Formula & Space group & Method & Result \\
\hline
ZrCr$_{2}$ & Cmcm & DFT-r2SCAN & plasma frequency ω$_{p}$ 1.84 eV; root-mean-square Fermi velocity 1.70 ×10⁵ m/s; product of electrical resistivity ρ and carrier mean free path λ 26.8 ×10⁻¹⁶ Ω m²; min. plasma freq. 1.56 eV; maximum plasma energy ħω_p 2.14 eV; resistivity scaling figure of merit ρλ for the best axis 21.0 ×10⁻¹⁶ Ω m² \\
Sc3Rh2PtGa3 & P-62m & DFT-r2SCAN & Bader partial charge averaged over Sc sites 1.60 e; Bader partial charge averaged over Rh sites -1.63 e; Bader partial charge averaged over Pt sites -1.62 e; Bader partial charge averaged over Ga sites 0.02 e \\
C24H24O2S6 & P-1 & r2SCAN+rVV10 & electron density-of-states effective mass 4.8 mₑ; 300 K effective density of conduction-band states N$_{C}$ 2.6e+20 cm^-3; energy of the next conduction band above the lowest one 1.51 eV; hole effective mass 1.3 mₑ; hole DOS effective mass 3.3 mₑ; valence-band effective DOS at room temperature 1.5e+20 cm^-3 \\
Ni2GaAs & P21/c & DFT-r2SCAN & As 4s PDOS per atom integrated over occupied states 1.7; centre of gravity of the occupied As 4s states with respect to the Fermi energy -11.97 eV; As 4p PDOS per atom integrated over occupied states 3.6; centre of gravity of the occupied As 4p states with respect to the Fermi energy -4.72 eV \\
Cr$_{3}$Rh$_{13}$ & Amm2 & DFT-r2SCAN & magnetic moment per atom 0.00 Bohr magnetons per atom \\
TiNi$_{15}$Sn$_{4}$ & P4/mmm & DFT-r2SCAN & modulus of rigidity 87.6 GPa; elastic modulus 228 GPa; Poisson ratio 0.30; calculated density 9.47 g/cm3; hydrostatic bulk modulus 192 GPa; A^U 0.54 \\
Ca$_{2}$Co$_{7}$ & R-3m & DFT-r2SCAN & plasma frequency ω$_{p}$ 3.63 eV; root-mean-square Fermi velocity 4.07 ×10⁵ m/s; product of electrical resistivity ρ and carrier mean free path λ 19.4 ×10⁻¹⁶ Ω m²; min. plasma freq. 3.40 eV; maximum plasma energy ħω_p 3.74 eV; resistivity scaling figure of merit ρλ for the best axis 17.1 ×10⁻¹⁶ Ω m² \\
CuNiCr4Se8 & F-43m & DFT-r2SCAN & Bader partial charge averaged over Cu sites 0.49 e; Bader partial charge averaged over Ni sites 0.60 e; Bader partial charge averaged over Cr sites 1.24 e; Bader partial charge averaged over Se sites -0.76 e \\
Ca2MgNi9 & R-3m & DFT-r2SCAN & plasma frequency ω$_{p}$ 3.23 eV; root-mean-square Fermi velocity 2.82 ×10⁵ m/s; product of electrical resistivity ρ and carrier mean free path λ 15.1 ×10⁻¹⁶ Ω m²; min. plasma freq. 2.62 eV; maximum plasma energy ħω_p 3.49 eV; resistivity scaling figure of merit ρλ for the best axis 13.1 ×10⁻¹⁶ Ω m² \\
K$_{2}$La$_{2}$IrO$_{7}$ & R-3c & DFT-r2SCAN & average QTAIM atomic volume of K 17.9 Å³; average QTAIM atomic volume of La 18.5 Å³; average QTAIM atomic volume of Ir 10.3 Å³; average QTAIM atomic volume of O 14.1 Å³ \\
AgSeF6 & Fm-3m & DFT-r2SCAN & plasma frequency ω$_{p}$ 2.68 eV; root-mean-square Fermi velocity 5.62 ×10⁵ m/s; product of electrical resistivity ρ and carrier mean free path λ 38.4 ×10⁻¹⁶ Ω m² \\
SrVH$_{2}$O & I4/mcm & DFT-r2SCAN & size of the V NMR quadrupolar coupling C$_{Q}$ 5.85 MHz; highest NQR transition frequency for V 1.25 MHz; EFG tensor eigenvalue V$_{zz}$ for O 3.77 ×10²¹ V/m²; η$_{Q}$(O) 0.00; size of the O NMR quadrupolar coupling C$_{Q}$ 2.34 MHz; highest NQR transition frequency for O 0.701 MHz \\